Calculated properties

Calculations on the aqueous cleavage of the Si-N bond of SiCl(OH)2-NHSiH3 (a cluster model of nitride with leftover Cl) by F⁻ with NH4⁺ (3 extra explicit H2O, [preassociated etchant] = 1 M, associative mechanism) with ωB97M-V/SMD//B3LYP-D4 (remark: this method missed its lab check; ωB97M-V's Si-N barriers are far below those from measured etch rates) yield a gas-phase electronic component of the free-energy barrier at 25 °C of 52.5 kJ mol⁻¹, a solvation part of ΔG_act (continuum model, T = 25 °C) of 14.0 kJ mol⁻¹, a contribution of the zero-point energy change to the free energy of activation at 25 °C of -8.3 kJ mol⁻¹, a finite-temperature enthalpy correction to the Gibbs free energy barrier (without ZPVE) at 25 °C of -5.4 kJ mol⁻¹ and an entropy correction (-TΔS) to the Gibbs activation energy at 25 °C of 13.3 kJ mol⁻¹.
Calculations on the aqueous oxidation of the Si-Si bond of SiH(SiH3)2-SiH3 (a cluster model of silicon) by HO2⁻ (2 further explicit waters, etchant at 1 mol/L, multistep oxidation) with ωB97M-V/SMD//B3LYP-D4 (remark: this method missed its lab check) yield a gas-phase electronic component of the free-energy barrier at 25 °C of -103.4 kJ mol⁻¹, a solvation part of ΔG_act (continuum model, T = 25 °C) of 98.5 kJ mol⁻¹, a contribution of the zero-point energy change to the free energy of activation at 25 °C of 7.0 kJ mol⁻¹, a finite-temperature enthalpy correction to the Gibbs free energy barrier (without ZPVE) at 25 °C of -1.0 kJ mol⁻¹ and an entropy correction (-TΔS) to the Gibbs activation energy at 25 °C of 54.1 kJ mol⁻¹.
Calculations on the splitting of Si(OH)3-OH at its Si-O bond by HF2⁻ dissolved in water (microsolvated by 6 extra waters, 1 mol/L etchant, associative route) with ωB97M-V/SMD//B3LYP-D4 (remark: this method missed its lab check) yield a gas-phase electronic component of the free-energy barrier at 25 °C of -42.1 kJ mol⁻¹, a solvation part of ΔG_act (continuum model, T = 25 °C) of 26.7 kJ mol⁻¹, a contribution of the zero-point energy change to the free energy of activation at 25 °C of 13.2 kJ mol⁻¹, a finite-temperature enthalpy correction to the Gibbs free energy barrier (without ZPVE) at 25 °C of -3.1 kJ mol⁻¹ and an entropy correction (-TΔS) to the Gibbs activation energy at 25 °C of 58.2 kJ mol⁻¹.
Calculations on the aqueous cleavage of the Si-O bond of Si(CH=CH2)(CH3)2-OSiH3 (a cluster model of a silylated oxide or low-k film) by water (helped by H3PO4) (3 further explicit waters, etchant at 1 mol/L, associative path) with ωB97M-V/SMD//B3LYP-D4 (remark: this method missed its lab check) yield a gas-phase electronic component of the free-energy barrier at 25 °C of 55.8 kJ mol⁻¹, a solvation part of ΔG_act (continuum model, T = 25 °C) of -13.8 kJ mol⁻¹, a contribution of the zero-point energy change to the free energy of activation at 25 °C of 3.6 kJ mol⁻¹, a finite-temperature enthalpy correction to the Gibbs free energy barrier (without ZPVE) at 25 °C of -0.4 kJ mol⁻¹ and an entropy correction (-TΔS) to the Gibbs activation energy at 25 °C of 57.2 kJ mol⁻¹.
With ωB97M-V/SMD//B3LYP-D4, we obtain for the aqueous cleavage of the Ge-O bond of Ge(OH)3-OGe(OH)3 (a cluster model of GeO2) by OH⁻ (no further explicit waters, etchant at 1 mol/L, associative path) (remark: this method missed its lab check; with so few waters the barrier may be far off) a gas-phase electronic component of the free-energy barrier at 25 °C of 37.6 kJ mol⁻¹, a solvation part of ΔG_act (continuum model, T = 25 °C) of -1.0 kJ mol⁻¹, a contribution of the zero-point energy change to the free energy of activation at 25 °C of -2.6 kJ mol⁻¹, a finite-temperature enthalpy correction to the Gibbs free energy barrier (without ZPVE) at 25 °C of -0.9 kJ mol⁻¹ and an entropy correction (-TΔS) to the Gibbs activation energy at 25 °C of 0.3 kJ mol⁻¹.
With ωB97M-V/SMD//B3LYP-D4, we obtain for Al–O bond cleavage in Al(OH)2(H2O)-OAl(OH)2(H2O) (a cluster model of Al2O3) by H2O2 in aqueous solution with the reagent's O–O bond left intact (3 extra explicit H2O, [etchant] = 1 M, incoming ligand coordinates to the metal first) (remark: this method missed its lab check; the metal has fewer neighbors than in many solids, so may react far more easily than its film; the metal may hold too few waters; ωB97M-V's barriers on metals are below measured ones; forms with a further bridge, which can be much lower, were left out) a gas-phase electronic component of the free-energy barrier at 25 °C of 36.5 kJ mol⁻¹, a solvation part of ΔG_act (continuum model, T = 25 °C) of 10.4 kJ mol⁻¹, a contribution of the zero-point energy change to the free energy of activation at 25 °C of -2.6 kJ mol⁻¹ and a finite-temperature enthalpy correction to the Gibbs free energy barrier (without ZPVE) at 25 °C of -4.8 kJ mol⁻¹.
With ωB97M-V/SMD//B3LYP-D4, we obtain for the aqueous oxidation of the Si-Ge bond of Si(OH)-Ge at a corner of a ten-atom cage cut from silicon and capped with H, as on a (111) face, with Si elsewhere (a cluster model of SiGe) by peracetic acid (3 further explicit waters, etchant at 1 mol/L, multistep oxidation) (remark: this method missed its lab check; ωB97M-V's barriers for Ge and SiGe are far above those from measured etch rates) a gas-phase electronic component of the free-energy barrier at 25 °C of 17.1 kJ mol⁻¹, a solvation part of ΔG_act (continuum model, T = 25 °C) of 6.2 kJ mol⁻¹, a contribution of the zero-point energy change to the free energy of activation at 25 °C of 4.0 kJ mol⁻¹, a finite-temperature enthalpy correction to the Gibbs free energy barrier (without ZPVE) at 25 °C of -2.2 kJ mol⁻¹ and an entropy correction (-TΔS) to the Gibbs activation energy at 25 °C of 62.9 kJ mol⁻¹.
With ωB97M-V/SMD//B3LYP-D4, we obtain for the aqueous cleavage of the Si-O bond of Si(OSiH3)2(O⁻)-OSiH3 (a cluster model of SiO2 in an alkali) by water (associative pathway in pure water, 3 extra explicit H2O) (remark: this method missed its lab check) a gas-phase electronic component of the free-energy barrier at 25 °C of 33.3 kJ mol⁻¹, a solvation part of ΔG_act (continuum model, T = 25 °C) of 19.3 kJ mol⁻¹, a contribution of the zero-point energy change to the free energy of activation at 25 °C of 3.4 kJ mol⁻¹, a finite-temperature enthalpy correction to the Gibbs free energy barrier (without ZPVE) at 25 °C of -7.1 kJ mol⁻¹ and an entropy correction (-TΔS) to the Gibbs activation energy at 25 °C of 19.7 kJ mol⁻¹.
Calculations on the attack of HF on SiF3-OSn(OH)3 (a cluster representing tin silicate) that breaks the Si–O bond in water (microsolvated by 3 extra waters, 1 mol/L etchant, associative route) with ωB97M-V/SMD//B3LYP-D4 (remark: this method missed its lab check; the metal has fewer neighbors than in many solids, so may react far more easily than its film; the metal may hold too few waters; forms with a further bridge, which can be much lower, were left out) yield a gas-phase electronic component of the free-energy barrier at 25 °C of 31.4 kJ mol⁻¹, a solvation part of ΔG_act (continuum model, T = 25 °C) of 0.4 kJ mol⁻¹, a contribution of the zero-point energy change to the free energy of activation at 25 °C of -2.6 kJ mol⁻¹, a finite-temperature enthalpy correction to the Gibbs free energy barrier (without ZPVE) at 25 °C of 0.2 kJ mol⁻¹ and an entropy correction (-TΔS) to the Gibbs activation energy at 25 °C of -1.8 kJ mol⁻¹.
Calculations on the aqueous cleavage of the Si-O bond of Si(OH)3-OC(O)CH3 (a cluster model of deposited SiO2) by water (helped by H3PO4) (microsolvated by 3 extra waters, 1 mol/L etchant, associative route) with ωB97M-V/SMD//B3LYP-D4 (remark: this method missed its lab check) yield a gas-phase electronic component of the free-energy barrier at 25 °C of -73.5 kJ mol⁻¹, a solvation part of ΔG_act (continuum model, T = 25 °C) of 57.6 kJ mol⁻¹, a contribution of the zero-point energy change to the free energy of activation at 25 °C of 8.5 kJ mol⁻¹, a finite-temperature enthalpy correction to the Gibbs free energy barrier (without ZPVE) at 25 °C of -4.9 kJ mol⁻¹ and an entropy correction (-TΔS) to the Gibbs activation energy at 25 °C of 64.0 kJ mol⁻¹.
With ωB97M-V/SMD//B3LYP-D4, we obtain for NH2O⁻-induced Si–C bond scission in Si(OSiH3)2(OH)–CH3 (low-k OSG cluster model) in aqueous solution (microsolvated by 3 extra waters, 1 mol/L etchant, associative route) (remark: this method missed its lab check; B3LYP-D4 and ωB97M-V disagree, so the saddle may be misplaced) a gas-phase electronic component of the free-energy barrier at 25 °C of 134.1 kJ mol⁻¹, a solvation part of ΔG_act (continuum model, T = 25 °C) of 3.9 kJ mol⁻¹, a contribution of the zero-point energy change to the free energy of activation at 25 °C of -5.4 kJ mol⁻¹, a finite-temperature enthalpy correction to the Gibbs free energy barrier (without ZPVE) at 25 °C of -7.6 kJ mol⁻¹ and an entropy correction (-TΔS) to the Gibbs activation energy at 25 °C of 21.6 kJ mol⁻¹.
With ωB97M-V/SMD//B3LYP-D4, we obtain for the attack of H3PO4 on SiF3-OGa(OH)2(H2O) (a cluster representing gallium silicate) that breaks the Si–O bond in water (microsolvated by 3 extra waters, 1 mol/L etchant, associative route) (remark: this method missed its lab check; the metal has fewer neighbors than in many solids, so may react far more easily than its film; the metal may hold too few waters; forms with a further bridge, which can be much lower, were left out) a gas-phase electronic component of the free-energy barrier at 25 °C of 55.1 kJ mol⁻¹, a solvation part of ΔG_act (continuum model, T = 25 °C) of -18.4 kJ mol⁻¹, a contribution of the zero-point energy change to the free energy of activation at 25 °C of -0.9 kJ mol⁻¹, a finite-temperature enthalpy correction to the Gibbs free energy barrier (without ZPVE) at 25 °C of -3.8 kJ mol⁻¹ and an entropy correction (-TΔS) to the Gibbs activation energy at 25 °C of 9.1 kJ mol⁻¹.
With ωB97M-V/SMD//B3LYP-D4, we obtain for Si-N bond cleavage in Si(NHSiH3)2(NH2)-NHSiH3 (silicon nitride cluster model) by HO2⁻ in water, O-O bond of HO2⁻ retained (microsolvated by 3 extra waters, 1 mol/L etchant, associative route) (remark: this method missed its lab check; ωB97M-V's Si-N barriers are far below those from measured etch rates) a gas-phase electronic component of the free-energy barrier at 25 °C of -84.8 kJ mol⁻¹, a solvation part of ΔG_act (continuum model, T = 25 °C) of 67.3 kJ mol⁻¹, a contribution of the zero-point energy change to the free energy of activation at 25 °C of 9.4 kJ mol⁻¹, a finite-temperature enthalpy correction to the Gibbs free energy barrier (without ZPVE) at 25 °C of -5.4 kJ mol⁻¹ and an entropy correction (-TΔS) to the Gibbs activation energy at 25 °C of 66.9 kJ mol⁻¹.
With ωB97M-V/SMD//B3LYP-D4, we obtain for the cleavage of the Si–Si bond in the Si cluster model SiH2(SiH3)-SiH3 by aqueous HF2⁻ (1 additional explicit water molecule(s), etchant 1 mol/L, associative pathway) (remark: this method missed its lab check; with so few waters the barrier may be far off) a gas-phase electronic component of the free-energy barrier at 25 °C of 7.2 kJ mol⁻¹, a solvation part of ΔG_act (continuum model, T = 25 °C) of 68.3 kJ mol⁻¹, a contribution of the zero-point energy change to the free energy of activation at 25 °C of -11.5 kJ mol⁻¹, a finite-temperature enthalpy correction to the Gibbs free energy barrier (without ZPVE) at 25 °C of 1.1 kJ mol⁻¹ and an entropy correction (-TΔS) to the Gibbs activation energy at 25 °C of 43.8 kJ mol⁻¹.
Calculations on the aqueous cleavage of the Si-O bond of SiF3-OAl(OH)3⁻ (a cluster model of a silicate of Al) by HF with H3O⁺ (3 extra explicit H2O, [preassociated etchant] = 1 M, associative mechanism) with ωB97M-V/SMD//B3LYP-D4 (remark: this method missed its lab check; the metal has fewer neighbors than in many solids, so may react far more easily than its film; the metal may hold too few waters; forms with a further bridge, which can be much lower, were left out) yield a gas-phase electronic component of the free-energy barrier at 25 °C of 7.3 kJ mol⁻¹, a solvation part of ΔG_act (continuum model, T = 25 °C) of 39.4 kJ mol⁻¹, a contribution of the zero-point energy change to the free energy of activation at 25 °C of -2.8 kJ mol⁻¹, a finite-temperature enthalpy correction to the Gibbs free energy barrier (without ZPVE) at 25 °C of 1.0 kJ mol⁻¹ and an entropy correction (-TΔS) to the Gibbs activation energy at 25 °C of -3.3 kJ mol⁻¹.
With ωB97M-V/SMD//B3LYP-D4, we obtain for the aqueous cleavage of the Si-C bond of Si(OH)3-CH2Si(OH)3 (a cluster model of SiC or SiCO) by HF2⁻ (3 further explicit waters, etchant at 1 mol/L, associative path) (remark: this method missed its lab check) a gas-phase electronic component of the free-energy barrier at 25 °C of -38.1 kJ mol⁻¹, a solvation part of ΔG_act (continuum model, T = 25 °C) of 96.3 kJ mol⁻¹, a contribution of the zero-point energy change to the free energy of activation at 25 °C of 14.4 kJ mol⁻¹, a finite-temperature enthalpy correction to the Gibbs free energy barrier (without ZPVE) at 25 °C of -7.8 kJ mol⁻¹ and an entropy correction (-TΔS) to the Gibbs activation energy at 25 °C of 73.0 kJ mol⁻¹.
With ωB97M-V/SMD//B3LYP-D4, we obtain for the aqueous cleavage of the Si-O bond of Si(OH)F2-OH by HF2⁻ (3 further explicit waters, etchant at 1 mol/L, associative path) (remark: this method missed its lab check) a gas-phase electronic component of the free-energy barrier at 25 °C of 21.4 kJ mol⁻¹, a solvation part of ΔG_act (continuum model, T = 25 °C) of 16.8 kJ mol⁻¹, a contribution of the zero-point energy change to the free energy of activation at 25 °C of -6.6 kJ mol⁻¹, a finite-temperature enthalpy correction to the Gibbs free energy barrier (without ZPVE) at 25 °C of 2.9 kJ mol⁻¹ and an entropy correction (-TΔS) to the Gibbs activation energy at 25 °C of -7.3 kJ mol⁻¹.
With ωB97M-V/SMD//B3LYP-D4, we obtain for Si-Ge bond breaking by H2O in the water-solvated Si(OH)3-Ge(GeH3)3 cluster model of SiGe (associative pathway in pure water, 3 extra explicit H2O) (remark: this method missed its lab check; ωB97M-V's barriers for Ge and SiGe are far above those from measured etch rates) a gas-phase electronic component of the free-energy barrier at 25 °C of 19.4 kJ mol⁻¹, a solvation part of ΔG_act (continuum model, T = 25 °C) of -10.1 kJ mol⁻¹, a contribution of the zero-point energy change to the free energy of activation at 25 °C of 3.9 kJ mol⁻¹, a finite-temperature enthalpy correction to the Gibbs free energy barrier (without ZPVE) at 25 °C of -3.0 kJ mol⁻¹ and an entropy correction (-TΔS) to the Gibbs activation energy at 25 °C of 50.8 kJ mol⁻¹.
With ωB97M-V/SMD//B3LYP-D4, we obtain for the reaction Si(SiH3)F2-SiH3 + F⁻ (Si-Si cleavage, aqueous, Si cluster model) (microsolvated by 6 extra waters, 1 mol/L etchant, associative route) (remark: this method missed its lab check) a gas-phase electronic component of the free-energy barrier at 25 °C of 65.3 kJ mol⁻¹, a solvation part of ΔG_act (continuum model, T = 25 °C) of -7.1 kJ mol⁻¹, a contribution of the zero-point energy change to the free energy of activation at 25 °C of -4.4 kJ mol⁻¹, a finite-temperature enthalpy correction to the Gibbs free energy barrier (without ZPVE) at 25 °C of -5.2 kJ mol⁻¹ and an entropy correction (-TΔS) to the Gibbs activation energy at 25 °C of 12.3 kJ mol⁻¹.
Calculations on Ge-O bond breaking by H2O in the water-solvated Ge(OH)3-OGe(OH)3 cluster model of GeO2 (associative path, 1 extra explicit water, pure water) with ωB97M-V/SMD//B3LYP-D4 (remark: this method missed its lab check) yield a gas-phase electronic component of the free-energy barrier at 25 °C of 12.3 kJ mol⁻¹, a solvation part of ΔG_act (continuum model, T = 25 °C) of 9.5 kJ mol⁻¹, a contribution of the zero-point energy change to the free energy of activation at 25 °C of 5.3 kJ mol⁻¹, a finite-temperature enthalpy correction to the Gibbs free energy barrier (without ZPVE) at 25 °C of -6.5 kJ mol⁻¹ and an entropy correction (-TΔS) to the Gibbs activation energy at 25 °C of 50.8 kJ mol⁻¹.
With ωB97M-V/SMD//B3LYP-D4, we obtain for the wet-etch step in which aqueous HF2⁻ breaks the Si-O bond of the SiO2 cluster model SiF3-OSiH3 (1 additional explicit water molecule(s), etchant 1 mol/L, associative pathway) (remark: this method missed its lab check; with so few waters the barrier may be far off) a gas-phase electronic component of the free-energy barrier at 25 °C of 36.1 kJ mol⁻¹, a solvation part of ΔG_act (continuum model, T = 25 °C) of -14.1 kJ mol⁻¹, a contribution of the zero-point energy change to the free energy of activation at 25 °C of 0.0 kJ mol⁻¹, a finite-temperature enthalpy correction to the Gibbs free energy barrier (without ZPVE) at 25 °C of -3.6 kJ mol⁻¹ and an entropy correction (-TΔS) to the Gibbs activation energy at 25 °C of 9.5 kJ mol⁻¹.
With ωB97M-V/SMD//B3LYP-D4, we obtain for the aqueous cleavage of the Sn-O bond of Sn(CH3)(OH)2-OSn(OH)2CH3 (a cluster model of a tin-oxo resist) by H2PO4⁻ (3 further explicit waters, etchant at 1 mol/L, a path on which the metal first binds the new group) (remark: this method missed its lab check; rough, as its top isn't a saddle; the metal has fewer neighbors than in many solids, so may react far more easily than its film; the metal may hold too few waters; ωB97M-V's barriers on metals are below measured ones; forms with a further bridge, which can be much lower, were left out) a gas-phase electronic component of the free-energy barrier at 25 °C of -30.7 kJ mol⁻¹, a solvation part of ΔG_act (continuum model, T = 25 °C) of 62.2 kJ mol⁻¹, a contribution of the zero-point energy change to the free energy of activation at 25 °C of -6.9 kJ mol⁻¹ and a finite-temperature enthalpy correction to the Gibbs free energy barrier (without ZPVE) at 25 °C of 1.1 kJ mol⁻¹.
Calculations on the aqueous cleavage of the Ti-N bond of Ti(OOH)(OH)2-NHTi(OH)3 (a cluster model of titanium nitride in peroxide) by HF with H3O⁺ (extra explicit H2O: 3, etchant: 1 mol/L, preassociated, pathway: metal binds incoming ligand first) with ωB97M-V/SMD//B3LYP-D4 (remark: this method missed its lab check; the metal has fewer neighbors than in many solids, so may react far more easily than its film; the metal may hold too few waters; ωB97M-V's barriers on metals are below measured ones; forms with a further bridge, which can be much lower, were left out) yield a gas-phase electronic component of the free-energy barrier at 25 °C of -26.6 kJ mol⁻¹, a solvation part of ΔG_act (continuum model, T = 25 °C) of 72.4 kJ mol⁻¹, a finite-temperature enthalpy correction to the Gibbs free energy barrier (without ZPVE) at 25 °C of 0.4 kJ mol⁻¹ and an entropy correction (-TΔS) to the Gibbs activation energy at 25 °C of -1.9 kJ mol⁻¹.
With ωB97M-V/SMD//B3LYP-D4, we obtain for the reaction of Ti(OH)F2–OTi(OH)3 (model compound for TiO2) with HF and the H3O⁺ ion that cleaves the Ti–O linkage in water (extra explicit H2O: 3, etchant: 1 mol/L, preassociated, pathway: metal binds incoming ligand first) (remark: this method missed its lab check; the metal has fewer neighbors than in many solids, so may react far more easily than its film; the metal may hold too few waters; ωB97M-V's barriers on metals are below measured ones; forms with a further bridge, which can be much lower, were left out) a gas-phase electronic component of the free-energy barrier at 25 °C of 76.5 kJ mol⁻¹, a solvation part of ΔG_act (continuum model, T = 25 °C) of -14.4 kJ mol⁻¹, a contribution of the zero-point energy change to the free energy of activation at 25 °C of -5.8 kJ mol⁻¹, a finite-temperature enthalpy correction to the Gibbs free energy barrier (without ZPVE) at 25 °C of -1.3 kJ mol⁻¹ and an entropy correction (-TΔS) to the Gibbs activation energy at 25 °C of 1.9 kJ mol⁻¹.